DFT results

Formula, Space group, System, Functional, Result
Cu2SnSe2Br2, R-3m, -, r2SCAN meta-GGA, mass per unit volume 5.35 g/cm³; cohesive energy per atom 3.05 eV/atom
InGa3N4, Cm, -, HSE06 hybrid DFT, magnetization M 0.00 μB per atom
YScNi2Sb2, P-4m2, temperature: 300, HSE06 hybrid DFT, "κph at 300 K along the most thermally conductive direction, from the BTE at the HSE06 level 9.22 W/(m K); orientation-averaged phonon thermal conductivity at 300 K excluding phonon-isotope scattering (BTE with the HSE06 hybrid functional) 9.02 W/(m K); relative contribution of four-phonon processes to the scattering of heat-carrying modes at 300 K, from the Boltzmann transport equation with HSE06 6.8 %; MFP below which phonons contribute 50% of κ_lat at 300 K (HSE06, BTE) 26.8 nm; κ_lat (a axis, 300 K, HSE06 BTE) 9.22 W/(m K); bb component of the lattice thermal conductivity tensor at 300 K (BTE with HSE06 force constants) 9.22 W/(m K)"
HoYO2(O2), Cm, -, r2SCAN meta-GGA, mean atomic volume 12.7 A^3/atom